Relaxed structures from a DFT study of La at the Σ9 (221)[1-10] symmetric tilt grain boundary in bcc Mo

They can include metastable forms and reference structures, such as a clean host or a free molecule. Learned potentials proposed many of the starting structures, and made any amorphous part.

A periodic cell (1 La and 143 Mo atoms), relaxed in r2SCAN with the first 21 atoms held:
144
Lattice="6.6838 6.6838 0 -6.6838 6.6838 0 0 0 25.7116" pbc="T T T"
Mo -2.228 5.874 0.525
Mo 2.228 5.874 0.525
Mo 0 12.558 0.525
Mo 0 4.36 0.55
Mo -2.228 11.044 0.55
Mo 2.228 11.044 0.55
Mo -2.228 2.847 0.97
Mo 2.228 2.847 0.97
Mo 0 9.531 0.97
Mo 0 1.44 1.784
Mo -2.228 8.124 1.784
Mo 2.228 8.124 1.784
Mo -2.228 5.255 23.908
Mo 2.228 5.255 23.908
Mo 0 11.939 23.908
Mo -4.456 6.87 24.622
Mo 0 6.87 24.622
Mo 4.456 6.87 24.622
Mo 0 1.664 24.924
Mo -2.228 8.348 24.924
Mo 2.228 8.348 24.924
Mo -4.455 6.618 2.269
Mo -0.001 6.619 2.269
Mo 4.455 6.62 2.268
Mo -2.228 5.055 2.83
Mo 2.227 5.056 2.83
Mo 0 11.74 2.83
Mo 0 3.611 3.238
Mo -2.227 10.295 3.236
Mo 2.228 10.294 3.239
Mo -4.456 8.817 3.79
Mo 0 8.818 3.79
Mo 4.456 8.817 3.791
Mo -0.002 0.666 4.35
Mo -2.227 7.35 4.351
Mo 2.227 7.35 4.351
Mo -4.456 5.849 4.853
Mo 0 5.849 4.856
Mo 4.455 5.849 4.856
Mo -2.229 4.359 5.375
Mo 2.228 4.364 5.37
Mo -0.001 11.043 5.375
Mo -0.001 2.879 5.896
Mo -2.227 9.562 5.896
Mo 2.228 9.563 5.899
Mo -4.457 8.082 6.416
Mo 0.002 8.081 6.418
Mo 4.452 8.081 6.418
Mo -2.226 6.592 6.944
Mo -0.002 13.276 6.944
Mo 2.228 6.597 6.951
Mo -4.455 5.108 7.481
Mo 0.004 5.11 7.471
Mo 4.453 5.111 7.472
Mo -2.226 3.62 7.986
Mo 2.228 3.623 7.974
Mo -0.003 10.304 7.985
Mo -0.004 2.145 8.506
Mo -2.225 8.83 8.506
Mo 2.227 8.832 8.523
Mo -4.456 7.349 9.014
Mo -0.003 7.339 9.036
Mo 4.459 7.339 9.037
Mo -2.22 5.855 9.548
Mo -0.008 12.538 9.548
Mo 2.227 5.86 9.564
Mo 0.021 4.377 10.087
Mo -2.249 11.059 10.088
Mo 2.228 11.087 10.072
Mo -2.229 2.893 10.628
Mo 2.227 2.91 10.603
Mo 0 9.577 10.629
Mo 0 1.476 11.029
Mo 2.228 8.125 11.047
Mo -2.226 8.158 11.028
Mo -4.456 6.658 11.583
Mo -0.016 6.535 11.681
Mo 4.471 6.535 11.681
Mo -2.111 5.102 12.047
Mo -0.117 11.788 12.047
Mo 2.228 5.047 12.056
Mo 0.065 0.746 13.37
Mo -2.109 2.17 13.394
Mo 2.228 2.32 13.406
Mo 2.228 7.32 13.39
Mo -2.295 7.431 13.371
Mo -0.12 8.851 13.393
La 2.227 10.569 13.382
Mo 0.026 3.763 13.893
Mo -2.257 10.449 13.895
Mo -2.121 5.22 14.726
Mo 2.228 5.16 14.701
Mo -0.109 11.902 14.726
Mo -0.022 6.703 15.148
Mo 4.477 6.704 15.149
Mo -4.456 6.754 15.214
Mo 0.014 1.599 15.72
Mo -2.244 8.283 15.72
Mo 2.227 8.251 15.716
Mo -2.234 3.028 16.148
Mo 0.005 9.71 16.148
Mo 2.227 3.037 16.163
Mo -4.456 4.539 16.709
Mo 0.024 4.524 16.717
Mo 4.431 4.524 16.717
Mo 2.227 6.018 17.24
Mo -2.222 5.998 17.265
Mo -0.009 12.682 17.264
Mo -4.457 7.511 17.773
Mo -0.013 7.503 17.761
Mo 4.467 7.503 17.761
Mo -0.004 2.312 18.275
Mo -2.226 8.997 18.275
Mo 2.227 8.995 18.27
Mo -2.222 3.799 18.801
Mo 2.228 3.798 18.82
Mo -0.007 10.483 18.801
Mo -4.457 5.282 19.311
Mo 0.007 5.287 19.322
Mo 4.446 5.287 19.322
Mo 0 0.095 19.858
Mo -2.229 6.779 19.858
Mo 2.228 6.787 19.851
Mo -4.456 8.265 20.375
Mo 0 8.264 20.376
Mo 4.456 8.264 20.375
Mo -0.005 3.079 20.895
Mo -2.225 9.763 20.895
Mo 2.227 9.763 20.886
Mo -2.23 4.556 21.401
Mo 2.227 4.556 21.409
Mo 0.001 11.239 21.401
Mo -4.456 6.058 21.955
Mo 0 6.06 21.951
Mo 4.455 6.06 21.951
Mo -0.001 0.854 22.458
Mo -2.228 7.539 22.458
Mo 2.228 7.538 22.456
Mo -2.231 2.338 23.029
Mo 2.227 2.339 23.026
Mo 0.001 9.022 23.029
Mo -0.003 3.823 23.507
Mo -2.227 10.507 23.506
Mo 2.228 10.506 23.505

A periodic cell (1 La and 144 Mo atoms), relaxed in r2SCAN with the first 21 atoms held:
145
Lattice="6.6838 6.6838 0 -6.6838 6.6838 0 0 0 25.7116" pbc="T T T"
Mo -2.228 5.874 0.525
Mo 2.228 5.874 0.525
Mo 0 12.558 0.525
Mo 0 4.36 0.55
Mo -2.228 11.044 0.55
Mo 2.228 11.044 0.55
Mo -2.228 2.847 0.97
Mo 2.228 2.847 0.97
Mo 0 9.531 0.97
Mo 0 1.44 1.784
Mo -2.228 8.124 1.784
Mo 2.228 8.124 1.784
Mo -2.228 5.255 23.908
Mo 2.228 5.255 23.908
Mo 0 11.939 23.908
Mo -4.456 6.87 24.622
Mo 0 6.87 24.622
Mo 4.456 6.87 24.622
Mo 0 1.664 24.924
Mo -2.228 8.348 24.924
Mo 2.228 8.348 24.924
Mo -4.455 6.62 2.245
Mo 0.002 6.616 2.249
Mo 4.456 6.618 2.249
Mo -2.227 5.054 2.817
Mo 2.23 5.053 2.817
Mo 0.002 11.737 2.817
Mo 0.004 3.61 3.221
Mo -2.228 10.294 3.22
Mo 2.231 10.294 3.214
Mo -4.454 8.819 3.766
Mo -0.001 8.816 3.768
Mo 4.462 8.817 3.768
Mo 0.002 0.664 4.325
Mo -2.226 7.347 4.325
Mo 2.232 7.346 4.325
Mo -4.453 5.85 4.822
Mo 0.003 5.844 4.825
Mo 4.46 5.846 4.826
Mo -2.221 4.354 5.34
Mo 2.231 4.359 5.348
Mo 0.001 11.043 5.333
Mo 2.233 9.558 5.849
Mo 0.013 2.877 5.869
Mo -2.233 9.562 5.864
Mo -4.455 8.08 6.378
Mo -0.002 8.073 6.379
Mo 4.47 8.073 6.381
Mo -2.223 6.593 6.903
Mo 2.234 6.582 6.901
Mo 0.004 13.281 6.908
Mo -4.452 5.121 7.402
Mo 0.002 5.097 7.445
Mo 4.469 5.099 7.434
Mo -2.209 3.613 7.93
Mo -0.007 10.299 7.915
Mo 2.236 3.625 7.958
Mo 2.238 8.811 8.417
Mo 0.028 2.135 8.48
Mo -2.248 8.819 8.463
Mo -4.446 7.35 8.994
Mo 0 7.336 8.969
Mo 4.468 7.328 8.983
Mo 2.243 5.819 9.504
Mo -2.22 5.86 9.51
Mo -0.008 12.546 9.526
Mo 2.223 11.078 9.87
Mo 0.012 4.393 10.048
Mo -2.202 11.056 10.054
Mo -2.149 2.864 10.533
Mo -0.056 9.559 10.501
Mo 2.234 2.89 10.607
Mo 2.243 8.046 10.91
Mo 0.002 1.433 11.037
Mo -2.214 8.17 11.021
Mo -4.438 6.551 11.634
Mo 0 6.649 11.575
Mo 4.441 6.538 11.668
Mo -2.313 5.119 12.027
Mo 2.349 5.118 12.041
Mo -0.005 11.722 12.051
Mo 2.214 10.22 12.173
Mo 0.041 0.621 13.398
La 0.007 3.864 13.382
Mo -2.229 7.443 13.38
Mo 2.155 7.501 13.384
Mo 4.366 8.809 13.398
Mo -4.349 8.866 13.398
Mo -0.062 8.981 13.452
Mo -2.22 10.455 13.933
Mo 2.198 10.543 14.466
Mo 2.32 5.25 14.73
Mo -2.279 5.266 14.794
Mo -0.068 11.89 14.775
Mo -4.44 6.733 15.206
Mo 4.422 6.722 15.175
Mo -0.007 6.772 15.228
Mo -0.002 1.576 15.741
Mo -2.227 8.302 15.747
Mo 2.211 8.256 15.802
Mo -2.183 3.029 16.222
Mo 2.213 3.049 16.174
Mo -0.051 9.724 16.245
Mo 0.008 4.544 16.741
Mo 4.45 4.534 16.759
Mo -4.48 4.552 16.87
Mo -2.23 6.02 17.309
Mo 2.225 6.001 17.296
Mo -0.018 12.724 17.293
Mo -4.451 7.529 17.809
Mo -0.011 7.519 17.812
Mo 4.442 7.51 17.802
Mo 0.006 2.322 18.308
Mo -2.252 9.005 18.315
Mo 2.225 9 18.341
Mo -2.225 3.805 18.85
Mo 2.227 3.813 18.835
Mo -0.019 10.489 18.868
Mo -0.005 5.289 19.345
Mo -4.469 5.306 19.379
Mo 4.455 5.294 19.356
Mo -0.007 0.114 19.888
Mo -2.229 6.789 19.894
Mo 2.222 6.785 19.89
Mo -4.461 8.274 20.411
Mo -0.007 8.271 20.407
Mo 4.457 8.271 20.407
Mo 0.001 3.086 20.913
Mo -2.241 9.77 20.922
Mo 2.227 9.768 20.926
Mo -2.228 4.56 21.427
Mo 2.222 4.561 21.422
Mo -0.006 11.244 21.435
Mo -4.459 6.066 21.975
Mo -0.001 6.064 21.977
Mo 4.452 6.065 21.974
Mo -0.003 0.858 22.473
Mo -2.23 7.543 22.474
Mo 2.225 7.542 22.473
Mo -2.228 2.343 23.044
Mo -0.002 9.027 23.045
Mo 2.224 2.344 23.05
Mo -0.001 3.824 23.521
Mo -2.232 10.509 23.521
Mo 2.228 10.506 23.522

A periodic cell (144 Mo atoms), relaxed in r2SCAN with the first 21 atoms held:
144
Lattice="6.6838 6.6838 0 -6.6838 6.6838 0 0 0 25.7116" pbc="T T T"
Mo -2.228 5.874 0.525
Mo 2.228 5.874 0.525
Mo 0 12.558 0.525
Mo 0 4.36 0.55
Mo -2.228 11.044 0.55
Mo 2.228 11.044 0.55
Mo -2.228 2.847 0.97
Mo 2.228 2.847 0.97
Mo 0 9.531 0.97
Mo 0 1.44 1.784
Mo -2.228 8.124 1.784
Mo 2.228 8.124 1.784
Mo -2.228 5.255 23.908
Mo 2.228 5.255 23.908
Mo 0 11.939 23.908
Mo -4.456 6.87 24.622
Mo 0 6.87 24.622
Mo 4.456 6.87 24.622
Mo 0 1.664 24.924
Mo -2.228 8.348 24.924
Mo 2.228 8.348 24.924
Mo -4.455 6.615 2.254
Mo 0.002 6.613 2.257
Mo 4.456 6.614 2.256
Mo -2.228 5.049 2.823
Mo 2.23 5.048 2.824
Mo 0.002 11.732 2.824
Mo 0.004 3.604 3.231
Mo -2.229 10.287 3.23
Mo 2.23 10.287 3.224
Mo -4.454 8.809 3.778
Mo -0.002 8.806 3.781
Mo 4.461 8.807 3.781
Mo 0 0.653 4.337
Mo -2.225 7.337 4.338
Mo 2.23 7.336 4.338
Mo -4.454 5.839 4.838
Mo 0.002 5.833 4.841
Mo 4.459 5.835 4.843
Mo -2.222 4.342 5.351
Mo 2.231 4.348 5.363
Mo -0.002 11.029 5.351
Mo 0.013 2.863 5.884
Mo -2.234 9.547 5.884
Mo 2.23 9.543 5.869
Mo -4.454 8.066 6.396
Mo -0.003 8.057 6.399
Mo 4.466 8.057 6.399
Mo -2.223 6.577 6.927
Mo 2.232 6.565 6.926
Mo 0.001 13.261 6.928
Mo -4.453 5.105 7.42
Mo 0.001 5.081 7.463
Mo 4.466 5.08 7.462
Mo -2.21 3.593 7.947
Mo -0.013 10.28 7.95
Mo 2.237 3.606 7.983
Mo 2.231 8.789 8.443
Mo 0.026 2.112 8.488
Mo -2.243 8.798 8.489
Mo -4.446 7.328 9.023
Mo -0.002 7.309 9.01
Mo 4.465 7.302 9.016
Mo -2.211 5.836 9.549
Mo 2.234 5.795 9.544
Mo -0.007 12.526 9.555
Mo 2.234 11.062 9.892
Mo 0.008 4.354 10.092
Mo -2.217 11.041 10.122
Mo -2.151 2.835 10.538
Mo -0.055 9.531 10.54
Mo 2.227 2.865 10.616
Mo 2.237 8.017 10.942
Mo -0.002 1.438 11.048
Mo -2.212 8.145 11.054
Mo -4.43 6.54 11.672
Mo 4.447 6.508 11.72
Mo 0.007 6.552 11.677
Mo -2.211 5.041 12.047
Mo 2.222 5.045 12.062
Mo 0.024 11.729 12.071
Mo 2.251 10.208 12.179
Mo 0.056 0.771 13.405
Mo -2.181 2.201 13.407
Mo 2.235 2.287 13.418
Mo -2.26 7.439 13.392
Mo 2.204 7.526 13.395
Mo -0.067 8.972 13.434
Mo -2.272 10.495 13.92
Mo 2.221 10.594 14.459
Mo -2.167 5.227 14.742
Mo 2.204 5.239 14.685
Mo -0.077 11.939 14.726
Mo 4.427 6.765 15.143
Mo -4.444 6.762 15.183
Mo -0.005 6.753 15.167
Mo -0.007 1.64 15.728
Mo -2.232 8.313 15.719
Mo 2.204 8.28 15.782
Mo 2.204 3.072 16.15
Mo -2.185 3.052 16.207
Mo -0.052 9.744 16.208
Mo 0.007 4.553 16.722
Mo 4.427 4.555 16.702
Mo -4.47 4.579 16.843
Mo -2.225 6.032 17.274
Mo 2.218 6.014 17.261
Mo -0.025 12.739 17.261
Mo -4.457 7.542 17.785
Mo -0.016 7.533 17.787
Mo 4.44 7.524 17.779
Mo 0.004 2.334 18.299
Mo -2.253 9.019 18.292
Mo 2.217 9.014 18.321
Mo -2.229 3.818 18.837
Mo 2.226 3.826 18.817
Mo -0.025 10.505 18.834
Mo -0.007 5.302 19.33
Mo 4.451 5.303 19.333
Mo -4.472 5.318 19.361
Mo -0.011 0.12 19.871
Mo -2.233 6.798 19.875
Mo 2.221 6.794 19.872
Mo -4.462 8.283 20.395
Mo -0.011 8.278 20.39
Mo 4.453 8.279 20.392
Mo 0 3.093 20.902
Mo -2.241 9.776 20.904
Mo 2.221 9.774 20.91
Mo -2.23 4.568 21.416
Mo 2.22 4.569 21.41
Mo -0.009 11.249 21.42
Mo -4.46 6.069 21.963
Mo -0.003 6.068 21.965
Mo 4.45 6.068 21.961
Mo -0.005 0.861 22.465
Mo -2.231 7.546 22.465
Mo 2.223 7.544 22.465
Mo -2.229 2.343 23.033
Mo 2.224 2.344 23.038
Mo -0.004 9.028 23.035
Mo -0.002 3.826 23.512
Mo -2.233 10.511 23.512
Mo 2.226 10.508 23.514

A periodic cell (1 La and 143 Mo atoms), relaxed in r2SCAN with the first 21 atoms held:
144
Lattice="6.6838 6.6838 0 -6.6838 6.6838 0 0 0 25.7116" pbc="T T T"
Mo -2.228 5.874 0.525
Mo 2.228 5.874 0.525
Mo 0 12.558 0.525
Mo 0 4.36 0.55
Mo -2.228 11.044 0.55
Mo 2.228 11.044 0.55
Mo -2.228 2.847 0.97
Mo 2.228 2.847 0.97
Mo 0 9.531 0.97
Mo 0 1.44 1.784
Mo -2.228 8.124 1.784
Mo 2.228 8.124 1.784
Mo -2.228 5.255 23.908
Mo 2.228 5.255 23.908
Mo 0 11.939 23.908
Mo -4.456 6.87 24.622
Mo 0 6.87 24.622
Mo 4.456 6.87 24.622
Mo 0 1.664 24.924
Mo -2.228 8.348 24.924
Mo 2.228 8.348 24.924
Mo -4.456 6.604 2.268
Mo 0 6.608 2.268
Mo 4.457 6.606 2.268
Mo -2.227 5.037 2.826
Mo 2.228 5.039 2.827
Mo 0 11.72 2.826
Mo 0.001 3.593 3.243
Mo -2.228 10.278 3.243
Mo 2.228 10.277 3.241
Mo -4.455 8.792 3.787
Mo 0.001 8.792 3.794
Mo 4.456 8.792 3.793
Mo 0.001 0.637 4.355
Mo -2.229 7.321 4.355
Mo 2.228 7.321 4.353
Mo -4.456 5.817 4.859
Mo 0 5.814 4.855
Mo 4.456 5.814 4.855
Mo -2.226 4.324 5.371
Mo 2.228 4.322 5.373
Mo -0.002 11.008 5.372
Mo 0.009 2.836 5.9
Mo -2.235 9.519 5.899
Mo 2.228 9.526 5.902
Mo -4.456 8.034 6.43
Mo 0.003 8.04 6.421
Mo 4.452 8.04 6.422
Mo -2.218 6.54 6.948
Mo -0.009 13.224 6.948
Mo 2.229 6.539 6.95
Mo -4.455 5.058 7.47
Mo 0.01 5.06 7.473
Mo 4.449 5.06 7.473
Mo -2.201 3.562 7.975
Mo 2.228 3.572 7.997
Mo -0.025 10.246 7.975
Mo 0.008 2.088 8.503
Mo -2.235 8.772 8.503
Mo 2.228 8.785 8.513
Mo -4.456 7.281 9.03
Mo 0.011 7.275 9.053
Mo 4.447 7.276 9.054
Mo -2.213 5.799 9.541
Mo -0.014 12.482 9.542
Mo 2.229 5.808 9.577
Mo 2.228 10.945 10.002
Mo 0.03 4.312 10.123
Mo -2.256 10.995 10.123
Mo -2.219 2.809 10.589
Mo 2.227 2.841 10.62
Mo -0.008 9.492 10.588
Mo -0.03 1.418 11.005
Mo -2.196 8.101 11.004
Mo 2.23 8.104 11.053
Mo 0.016 6.482 11.757
Mo 4.442 6.48 11.758
Mo -2.054 4.917 12.074
Mo 2.229 5.034 12.071
La -4.455 6.22 12.111
Mo -0.168 11.597 12.073
Mo -0.064 0.878 13.38
Mo -2.23 2.334 13.44
Mo 2.227 7.492 13.389
Mo -2.166 7.561 13.38
Mo -0.001 9.019 13.44
Mo 2.227 2.44 13.471
Mo 0.011 3.875 13.871
Mo -2.244 10.56 13.872
Mo 2.227 10.461 14.075
Mo -2.234 5.28 14.689
Mo 2.226 5.279 14.676
Mo 0.001 11.966 14.688
Mo -4.457 6.813 15.219
Mo 0.006 6.77 15.163
Mo 4.446 6.773 15.164
Mo -0.001 1.655 15.719
Mo -2.231 8.338 15.72
Mo 2.226 8.345 15.714
Mo 2.227 3.116 16.139
Mo -2.204 3.096 16.155
Mo -0.028 9.78 16.154
Mo -4.457 4.583 16.711
Mo 0 4.586 16.695
Mo 4.452 4.587 16.695
Mo -2.223 6.052 17.257
Mo 2.226 6.054 17.256
Mo -0.01 12.735 17.256
Mo -4.458 7.556 17.756
Mo 0 7.554 17.758
Mo 4.453 7.555 17.759
Mo 0.004 2.361 18.279
Mo -2.237 9.045 18.278
Mo 2.226 9.044 18.272
Mo -2.228 3.844 18.806
Mo 2.227 3.847 18.799
Mo -0.003 10.528 18.805
Mo -4.458 5.326 19.323
Mo -0.002 5.326 19.324
Mo 4.454 5.326 19.324
Mo -0.001 0.135 19.853
Mo -2.229 6.819 19.853
Mo 2.227 6.819 19.856
Mo -4.456 8.297 20.384
Mo 0 8.297 20.375
Mo 4.455 8.298 20.375
Mo 0 3.107 20.891
Mo -2.231 9.791 20.89
Mo 2.227 9.79 20.892
Mo -2.229 4.579 21.407
Mo 2.227 4.582 21.404
Mo -0.002 11.262 21.406
Mo -4.457 6.077 21.951
Mo -0.001 6.079 21.95
Mo 4.455 6.078 21.95
Mo -0.003 0.868 22.461
Mo -2.228 7.553 22.46
Mo 2.227 7.554 22.459
Mo -2.228 2.349 23.023
Mo 2.228 2.35 23.025
Mo -0.001 9.033 23.024
Mo 0 3.831 23.506
Mo -2.23 10.515 23.506
Mo 2.226 10.514 23.506

A periodic cell (1 La and 143 Mo atoms), relaxed in r2SCAN with the first 21 atoms held:
144
Lattice="6.6838 6.6838 0 -6.6838 6.6838 0 0 0 25.7116" pbc="T T T"
Mo -2.228 5.874 0.525
Mo 2.228 5.874 0.525
Mo 0 12.558 0.525
Mo 0 4.36 0.55
Mo -2.228 11.044 0.55
Mo 2.228 11.044 0.55
Mo -2.228 2.847 0.97
Mo 2.228 2.847 0.97
Mo 0 9.531 0.97
Mo 0 1.44 1.784
Mo -2.228 8.124 1.784
Mo 2.228 8.124 1.784
Mo -2.228 5.255 23.908
Mo 2.228 5.255 23.908
Mo 0 11.939 23.908
Mo -4.456 6.87 24.622
Mo 0 6.87 24.622
Mo 4.456 6.87 24.622
Mo 0 1.664 24.924
Mo -2.228 8.348 24.924
Mo 2.228 8.348 24.924
Mo -4.457 6.625 2.265
Mo 0 6.627 2.268
Mo 4.457 6.625 2.267
Mo -2.226 5.066 2.834
Mo 2.227 5.066 2.835
Mo 0 11.749 2.835
Mo 0.001 3.618 3.235
Mo -2.226 10.303 3.235
Mo 2.227 10.303 3.236
Mo -4.454 8.828 3.793
Mo 0 8.828 3.791
Mo 4.454 8.828 3.793
Mo -2.231 7.362 4.347
Mo 2.23 7.362 4.349
Mo 0 0.68 4.351
Mo -4.454 5.863 4.858
Mo 0 5.864 4.859
Mo 4.455 5.863 4.859
Mo -2.232 4.373 5.369
Mo 2.232 4.372 5.369
Mo 0 11.064 5.372
Mo 0 2.895 5.896
Mo -2.226 9.581 5.899
Mo 2.226 9.582 5.899
Mo -4.459 8.1 6.42
Mo -0.001 8.103 6.405
Mo 4.458 8.099 6.42
Mo -2.229 6.617 6.949
Mo 2.23 6.616 6.949
Mo 0 13.298 6.949
Mo -4.452 5.133 7.473
Mo 0.001 5.13 7.464
Mo 4.454 5.132 7.472
Mo -2.225 3.645 7.984
Mo 2.225 3.645 7.985
Mo 0.001 10.337 7.99
Mo 0 2.168 8.519
Mo -2.223 8.858 8.5
Mo 2.224 8.858 8.501
Mo -4.465 7.364 9.046
Mo 0 7.37 9.029
Mo 4.466 7.364 9.045
Mo -2.238 5.88 9.544
Mo 2.24 5.879 9.545
Mo 0 12.558 9.554
Mo -0.001 4.411 10.072
Mo -2.235 11.096 10.116
Mo 2.235 11.096 10.116
Mo -2.244 2.924 10.618
Mo 2.244 2.924 10.618
Mo 0 9.628 10.609
Mo -2.242 8.198 11.034
Mo 2.245 8.198 11.034
Mo 0 1.499 11.068
Mo 0.001 6.671 11.568
Mo -4.461 6.564 11.689
Mo 4.462 6.565 11.688
Mo -2.188 5.137 12.059
Mo 2.188 5.138 12.058
Mo 0 11.772 12.059
Mo -0.001 3.692 12.733
Mo -2.223 2.281 13.348
Mo 2.222 2.282 13.347
Mo 0.002 9.083 13.302
Mo 0 0.731 13.406
Mo -2.293 7.551 13.378
Mo 2.294 7.551 13.378
Mo -2.216 10.525 13.796
Mo 2.213 10.526 13.794
Mo -2.438 5.087 14.676
Mo 2.437 5.086 14.675
La -0.001 6.304 14.684
Mo -0.001 11.87 14.683
Mo -4.481 6.718 15.159
Mo 4.481 6.718 15.16
Mo -0.001 1.615 15.701
Mo -2.258 8.259 15.737
Mo 2.257 8.259 15.736
Mo 0 9.697 16.11
Mo -2.246 2.995 16.171
Mo 2.246 2.995 16.171
Mo -4.497 4.498 16.71
Mo 4.496 4.497 16.712
Mo 0 4.455 16.788
Mo -0.001 12.684 17.242
Mo -2.237 5.985 17.265
Mo 2.234 5.985 17.265
Mo 0 7.485 17.745
Mo -4.463 7.484 17.761
Mo 4.461 7.485 17.761
Mo -0.001 2.309 18.269
Mo -2.218 8.976 18.272
Mo 2.216 8.976 18.273
Mo -2.256 3.775 18.815
Mo 2.255 3.775 18.815
Mo 0 10.459 18.804
Mo -4.466 5.27 19.319
Mo -0.001 5.268 19.319
Mo 4.463 5.27 19.32
Mo 0 0.075 19.862
Mo -2.236 6.76 19.853
Mo 2.235 6.759 19.853
Mo 0 8.244 20.358
Mo -4.458 8.254 20.371
Mo 4.458 8.254 20.371
Mo 0 3.07 20.884
Mo -2.222 9.746 20.89
Mo 2.22 9.746 20.89
Mo -2.229 4.545 21.4
Mo 2.228 4.545 21.399
Mo -0.001 11.221 21.4
Mo 0 6.05 21.949
Mo -4.456 6.047 21.954
Mo 4.454 6.047 21.953
Mo 0 0.844 22.455
Mo -2.226 7.53 22.451
Mo 2.225 7.53 22.451
Mo -2.228 2.33 23.024
Mo 2.227 2.33 23.025
Mo -0.001 9.013 23.036
Mo -0.001 3.819 23.503
Mo -2.229 10.503 23.501
Mo 2.227 10.502 23.501

A periodic cell (1 La and 143 Mo atoms), relaxed in r2SCAN with the first 21 atoms held:
144
Lattice="6.6838 6.6838 0 -6.6838 6.6838 0 0 0 25.7116" pbc="T T T"
Mo -2.228 5.874 0.525
Mo 2.228 5.874 0.525
Mo 0 12.558 0.525
Mo 0 4.36 0.55
Mo -2.228 11.044 0.55
Mo 2.228 11.044 0.55
Mo -2.228 2.847 0.97
Mo 2.228 2.847 0.97
Mo 0 9.531 0.97
Mo 0 1.44 1.784
Mo -2.228 8.124 1.784
Mo 2.228 8.124 1.784
Mo -2.228 5.255 23.908
Mo 2.228 5.255 23.908
Mo 0 11.939 23.908
Mo -4.456 6.87 24.622
Mo 0 6.87 24.622
Mo 4.456 6.87 24.622
Mo 0 1.664 24.924
Mo -2.228 8.348 24.924
Mo 2.228 8.348 24.924
Mo -4.455 6.583 2.265
Mo 0.001 6.583 2.263
Mo 4.456 6.584 2.265
Mo -2.229 5.009 2.826
Mo 2.228 5.006 2.825
Mo 0 11.693 2.827
Mo -0.001 3.563 3.246
Mo -2.227 10.246 3.246
Mo 2.227 10.248 3.245
Mo -4.456 8.75 3.794
Mo -0.002 8.752 3.792
Mo 4.46 8.753 3.792
Mo 2.226 7.274 4.348
Mo 0.002 0.587 4.353
Mo -2.229 7.27 4.353
Mo -4.456 5.766 4.862
Mo -0.004 5.761 4.86
Mo 4.46 5.762 4.859
Mo -2.231 4.267 5.371
Mo 2.228 4.26 5.366
Mo 0.003 10.951 5.371
Mo -0.001 2.77 5.905
Mo -2.227 9.454 5.906
Mo 2.228 9.467 5.88
Mo -4.456 7.964 6.426
Mo -0.01 7.966 6.414
Mo 4.465 7.966 6.413
Mo 2.228 6.453 6.925
Mo -2.233 6.459 6.96
Mo 0.005 13.144 6.96
Mo -4.455 4.98 7.496
Mo -0.014 4.967 7.472
Mo 4.472 4.967 7.472
Mo -2.222 3.482 8.011
Mo 2.228 3.453 7.993
Mo -0.006 10.166 8.012
Mo 2.229 8.706 8.41
Mo 0 1.995 8.51
Mo -2.228 8.68 8.511
Mo -0.032 7.156 9.035
Mo 4.488 7.156 9.037
Mo -4.456 7.156 9.065
Mo 2.229 5.573 9.473
Mo -2.227 5.694 9.601
Mo 0 12.377 9.602
Mo -0.023 4.209 10.189
Mo 2.229 10.831 10.162
Mo -2.204 10.892 10.19
Mo -2.24 2.68 10.617
Mo 2.228 2.735 10.606
Mo 0.012 9.364 10.619
Mo 2.226 7.701 10.659
Mo 0.01 1.319 10.983
Mo -2.238 8.002 10.982
Mo -4.454 6.419 11.789
Mo 2.229 4.93 12.032
Mo -2.283 4.893 12.095
Mo -0.068 6.288 12.088
Mo 4.53 6.296 12.084
Mo 0.059 11.582 12.097
La 2.233 8.285 12.987
Mo 0.047 0.913 13.359
Mo 2.232 2.425 13.439
Mo -2.264 7.594 13.357
Mo -2.006 2.554 13.564
Mo -0.212 9.237 13.566
Mo 0.04 3.979 13.911
Mo -2.261 10.662 13.91
Mo 2.229 10.944 14.113
Mo 2.231 5.501 14.573
Mo -2.168 5.435 14.68
Mo -0.058 12.12 14.68
Mo 0.033 6.902 15.141
Mo 4.427 6.903 15.142
Mo -4.452 6.889 15.181
Mo 0.033 1.75 15.729
Mo -2.258 8.434 15.727
Mo 2.229 8.453 15.745
Mo 2.229 3.231 16.107
Mo -2.197 3.217 16.174
Mo -0.028 9.9 16.174
Mo -4.455 4.693 16.724
Mo 0.017 4.686 16.697
Mo 4.442 4.686 16.698
Mo 2.229 6.142 17.224
Mo -2.212 6.165 17.255
Mo -0.014 12.848 17.254
Mo -4.454 7.641 17.779
Mo -0.001 7.644 17.761
Mo 4.458 7.645 17.761
Mo 0.015 2.447 18.276
Mo -2.241 9.13 18.276
Mo 2.228 9.116 18.268
Mo -2.222 3.918 18.805
Mo 2.229 3.924 18.798
Mo -0.005 10.601 18.805
Mo -4.456 5.392 19.323
Mo 0.004 5.397 19.321
Mo 4.451 5.397 19.32
Mo 2.228 6.877 19.845
Mo -0.002 0.196 19.86
Mo -2.225 6.878 19.86
Mo -4.455 8.353 20.384
Mo 0 8.353 20.372
Mo 4.457 8.354 20.371
Mo 0.002 3.155 20.892
Mo -2.23 9.839 20.892
Mo 2.228 9.838 20.895
Mo -2.227 4.623 21.402
Mo 2.227 4.623 21.4
Mo -0.001 11.307 21.401
Mo -4.456 6.114 21.95
Mo 0.003 6.113 21.953
Mo 4.452 6.114 21.952
Mo -0.002 0.898 22.461
Mo -2.225 7.582 22.46
Mo 2.228 7.582 22.458
Mo -2.228 2.371 23.03
Mo 2.229 2.372 23.028
Mo 0 9.056 23.03
Mo 0 3.847 23.504
Mo -2.229 10.531 23.504
Mo 2.227 10.529 23.503
